Compound  Symmetry  Case  Theory  Remark  Result  expt.
Li3NbO4  P2/c  -  HSE06  -  computed widest gap near the Fermi level 5.581 eV; computed gap between filled and empty levels 5.581 eV  -
o-HfO<sub>2</sub>  #29  substitutional Pb impurity at the Hf site (PbHf), 25% Pb doping  PBEsol  -  computed widest gap near the Fermi level 1.848 eV; computed gap between filled and empty levels 1.848 eV  undoped HfO2 (phase not stated): band gap = 5.5 eV
AlGa<sub>3</sub>N<sub>3</sub>P  #6  -  HISS  -  computed widest gap near the Fermi level 1.328 eV; computed gap between filled and empty levels 1.328 eV  -
CsMg<sub>3</sub>CdAs<sub>3</sub> (cesium magnesium cadmium arsenide)  #25  neutral As antisite on the Mg site (AsMg) (site 1 of 3), 32-atom simulation cell  B1WC  doubtful: the moment doesn't fit the electron count, so bands are partly filled on this k-mesh  computed widest gap near the Fermi level 0.361 eV; computed gap between filled and empty levels 0.000 eV; net spin moment of the cell 0.750 μB; largest spin moment on one atom 0.175 μB  -
stannite Cu<sub>2</sub>S<sub>4</sub>SnZn  -  substitutional Ge impurity at the Zn site (GeZn), 1/4 substitution  HISS  -  computed widest gap near the Fermi level 1.077 eV; computed gap between filled and empty levels 1.077 eV  -
MgHgSn<sub>2</sub>P<sub>4</sub> (magnesium mercury tin phosphide)  #82  substitutional Se impurity at the P site (SeP), 1/16 substitution  optB88-vdW  -  computed widest gap near the Fermi level 0.382 eV; computed gap between filled and empty levels 0.000 eV  -
CaMg2S3  Immm  -  HSE06  -  computed widest gap near the Fermi level 4.144 eV; computed gap between filled and empty levels 4.144 eV  -
InAl<sub>3</sub>N<sub>4</sub> (indium aluminum nitride)  #4  substitutional C impurity at the N site (CN) (site 1 of 4), 1/16 substitution  HISS  doubtful  computed widest gap near the Fermi level 2.383 eV  -
PbBi<sub>2</sub>S<sub>4</sub> (lead bismuth sulfide)  #166  neutral Bi vacancy (VBi), 28-atom simulation cell  r2SCAN+rVV10  -  computed widest gap near the Fermi level 1.095 eV; computed gap between filled and empty levels 0.000 eV  -
STe<sub>2</sub>Zn<sub>3</sub>  #186  neutral S antisite on the Te site (STe) (site 1 of 2), 36-atom simulation cell  r2SCAN+D4  -  computed widest gap near the Fermi level 0.801 eV; computed gap between filled and empty levels 0.801 eV  -
rhombohedral BiFeO<sub>3</sub>  -  -  r2SCAN  -  computed widest gap near the Fermi level 1.941 eV; computed gap between filled and empty levels 1.941 eV  -
Ti5Pt3Ni2Ge5  C2  neutral Ge vacancy (site 3 of 3), 30-atom cell  HSE06  -  computed widest gap near the Fermi level 0.550 eV; computed gap between filled and empty levels 0.550 eV; net spin moment of the cell 2 μB; largest spin moment on one atom 0.478 μB  -